Simulation summary

According to optB88-vdW//r²SCAN+rVV10, the reaction HfCl4 → HfCl3* + Cl* on a-InGaZnO4 slab with 6.9 surface OH per nm² (1.16 nm² of surface per supercell) (remark: r2SCAN+rVV10 missed its lab check on barriers; a lower path may exist; an unconfirmed saddle; one patch of a glass that a learned potential made; other bonds change too; the slab has a lower form) has a TS energy relative to separated reactants of -1.70 eV.